DFT results

## Y₃Ge₄ (001) on Bi₂O₂Te (101)
r2SCAN+rVV10 results
d_min (film–substrate): 2.06 angstrom
interface dipole: -0.635 eV

## P213 CoSi(110) on Fd-3m C(110)
r2SCAN+rVV10 results
d_min (film–substrate): 1.87 angstrom

## MoC (10-10) on tetragonal BaTiO₃ (100)
r2SCAN+rVV10 results
d_min (film–substrate): 2.09 angstrom
interface dipole: 0.0424 eV

## Pmmn CuTe(001) on C2/m Ga2O3(100)
r2SCAN+rVV10 results
d_min (film–substrate): 3.43 angstrom
interface dipole: -0.289 eV